[r²SCAN ΔSCF on r²SCAN+rVV10 geometries] InGaZnO4 (amorphous, 6.9 surface OH per nm²), N atom (in C4H12HfN2; bonded to 2 C and Hf, and to Ga of the surface) of the adsorbed product of the step O-H* + O-Hf(NMe2)3* → (O)2Hf(NMe2)2* + HNMe2 (earlier: Hf(NMe2)4 binds at O-H and loses NMe2 as HNMe2), at a coverage of 0.86/nm² (remark: not checked against measurements; one small patch, and a learned potential made the glass; the surface is metastable, as it has a lower form; the product may have lower forms): N 1s XPS peak shift in binding energy, with N bonded to 2 C and one Hf in vapor-phase Hf(NMe2)4 set to zero = 0.20 eV, initial-state contribution to the N 1s core-level shift relative to N bonded to 2 C and Hf in gas-phase Hf(NMe2)4 = 1.18 eV, core-hole screening contribution to the N 1s core-level shift with respect to N bound to 2 C and Hf in gas-phase TDMAH = -0.98 eV
[PBEsol ΔSCF on r²SCAN+rVV10 geometries] pristine β-Si3N4(0001), N atom (bonded to 2 C and Ta, and to Si of the surface; N-C 1.49 to 1.50 Å, N-Ta 2.25 Å, N-surface Si 1.87 Å) of intact adsorbed Ta(NMe2)5, at a coverage of 0.67/nm² (remark: not checked against measurements; the surface is metastable, as it has a lower form; at best metastable, as a reacted form is lower): N 1s binding energy shift with respect to N bonded to 2 C and Ta in gaseous pentakis(dimethylamido)tantalum, average of 5 such atoms = 2.43 eV